Compound  Space group  Method  Remark  net magnetic moment μ [Bohr magnetons per atom]
cubic IrLi  Pm-3m, cubic  PBE  -  0.00
hexagonal Pa2BaO6  P63/mcm, hexagonal  r²SCANh  -  0.00
monoclinic In2Ba3P4  C2/c, monoclinic  r²SCAN  -  0.00
tetragonal Al3Fe2Ti2Sc  P4mm, tetragonal  PBE  -  0.03
Y4Os3Ga5  Amm2  PBE  -  0.00
tetragonal ordered Mg0.5Cd0.5Te  I-42d, tetragonal  r²SCAN  -  0.00
trigonal HfGa2S4  P-3m1, trigonal  r²SCAN+rVV10  -  0.00
Ni5Be5P  R3m  r²SCAN  -  0.00
tetragonal PdLi2F4  I4/mmm, tetragonal  r²SCAN  -  0.00
orthorhombic LuCN2F  Pmmm, orthorhombic  r²SCAN  -  0.00
Hg2NiWO6  R3  r²SCAN+U  -  0.10
hexagonal CrSi2  -  r²SCAN  -  0.00
triclinic AuI2Br  P-1, triclinic  r²SCAN+rVV10  -  0.00
double perovskite TaScCa2O6  -  PBE  -  0.00
tetragonal MgLiFrI4  P4/nbm, tetragonal  r²SCAN  -  0.00
tetragonal MoScSr2O6  I4/m, tetragonal  r²SCAN  -  0.10
orthorhombic MnLi2OSe  Pmma, orthorhombic  r²SCAN  -  0.00
trigonal Be10W2C7  P-3m1, trigonal  r²SCAN+rVV10  -  0.00
monoclinic Tc3O8Cl2  C2/m, monoclinic  r²SCAN+rVV10  -  0.00
triclinic RuNi3Na2O8  P-1, triclinic  r²SCAN+U  the magnetic order is undecided  0.29
tetragonal SnAl2Ni4Mg  P4/mmm, tetragonal  r²SCAN  -  0.00
triclinic CoCrGe2O8H2  P1, triclinic  r²SCAN  -  0.00
LiC2N3  Cmc21  r²SCAN  -  0.00
tetragonal Ga6Zn4Ag2Sr3  I4/mmm, tetragonal  PBEsol  -  0.00
WC-type NbN  -  r²SCAN  -  0.00
orthorhombic AgF4  Fdd2, orthorhombic  r²SCAN+rVV10  -  0.00
orthorhombic SrGeN2  Pna21, orthorhombic  r²SCAN  -  0.00
orthorhombic Sn2BaS4  Ama2, orthorhombic  r²SCAN  -  0.00
Rb2YBiS4  R-3m  r²SCAN+rVV10  -  0.00
orthorhombic FeBaN2  Cmce, orthorhombic  r²SCAN  -  0.00
Cu3Al4ZrO12  Im-3  r²SCAN  the magnetic order is undecided  0.05
cubic Bi2ScLi3  Pn-3m, cubic  r²SCAN+rVV10  -  0.00